DFT results

* Bi1 Ge2 Sb1 Se5 (P3m1), freestanding sheet, 1 ML: DFT-PBEsol (remark: doubtful) ionization potential 5.4 eV
* corundum-type In₂O₃ (R3̄c), (0001) surface plane, 7.3-Å-thick slab: DFT-PBE ionization potential 6.9 eV [lab value: In2O3 (Ia-3): ionisation energy 8.15 eV]
* Al1 As3 Ga4 P2 (I4̄m2), (1 0 0) surface plane, 5.9-Å-thick slab: DFT (LDA) ionization potential 5.3 eV
* 6H-PbI₂ (P3m1), freestanding sheet, 3-layer stack: PBE+D3(BJ) ionization potential 6.2 eV
* Si4C3Ge (Cm), (010) surface, 8.1 Å film: DFT-r2SCAN ionization potential 4.9 eV
* chalcopyrite CuInS₂ (I4̄2d), (1 1 0) surface plane, 7.9-Å-thick slab: DFT-PBEsol ionization potential 5.0 eV [lab value: CuInS2 (I-42d): ionisation energy 5.05 eV]
* PbSn2O3 (P21/m), (010) surface, 7.9 Å film: DFT-PBEsol ionization potential 4.5 eV
* wurtzite MgTe (P63mc), (11-20) surface, 6.8 Å film: PBE0@PBE ionization potential 6.7 eV
* Ga3Al2P4As (Cm), (010) surface, 7.8 Å film: DFT-r2SCAN ionization potential 5.7 eV
* GeSb2SeTe3, sheet: DFT-PBEsol (remark: doubtful) ionization potential 4.9 eV
* Cu2 O4 S1 (Fddd), freestanding sheet, 2-layer stack: PBE0+D3(BJ)-ATM ionization potential 6.5 eV
* Ge4S5Se3, sheet: rSCAN (remark: doubtful) ionization potential 5.9 eV